DFT results

Compound & Case & Method & Remark & Difference in gas-referenced transition-state energy between the covered and clean surfaces (covered − clean) [eV] \\
\hline
ALD surface step Mo(CH2CHCH2)4* + O* → Mo(CH2CHCH2)3* + CH2CH(CH2)O* on Mo(110) with 9.1 nm⁻² of preadsorbed O & supercell area of 1.75 nm² & r2SCAN+rVV10//rev-vdW-DF2 & the same calculation in rev-vdW-DF2 missed its lab check on clean surfaces' barriers; the barrier may be far too high, as the path may not begin at the reactant's lowest pose; the path's real top is probably higher; only an estimate, as no saddle converged; it binds differently on the clean surface; the clean surface's cell may differ in width; the clean surface's value is doubtful & 2.21 \\